DFT results

TlI (space group Fm-3m) by HSE06 hybrid DFT => calculated E<sub>g</sub>^dir 2.654 eV [experiment: TlI (Cmcm): band gap 2.8 eV]